With r2SCAN+rVV10, we obtain for the reaction SiH2I2 → SiH2I* + I* (dissociative adsorption) on bare Si(100)-p(2×2) with buckled dimers (1.18 nm² cell) a ΔZPE of adsorption prior to reaction of 0.01 eV and a ZPVE correction to the reaction energy from separated reactants to the product of 0.02 eV.